Computed values

## (100) Hf3NbN4 surface (C2/m, No. 12), 10.4 Å slab
DFT-PBE results
DOS within ~0.2 eV of EF: 0.502 states/eV per atom

## (0001) D019 MoCo3 surface, 6.1 Å slab
DFT-PBE results
DOS within ~0.2 eV of EF: 1.031 states/eV per atom
DOS spin polarization near EF: -44.04 %
highest spin moment of any atom: 0.881 Bohr magnetons

## (0001) corundum vanadium sesquioxide surface (R-3c, No. 167), 7.1 Å slab
DFT-PBEsol results
remark: doubtful
DOS within ~0.2 eV of EF: 0.572 states/eV per atom
DOS spin polarization near EF: 5.75 %
highest spin moment of any atom: 1.240 Bohr magnetons

## (110) MnRhP4 surface (P2/m, No. 10), 9.7 Å slab
PBE+rVV10L results
DOS within ~0.2 eV of EF: 0.469 states/eV per atom
DOS spin polarization near EF: -14.25 %
highest spin moment of any atom: 0.688 Bohr magnetons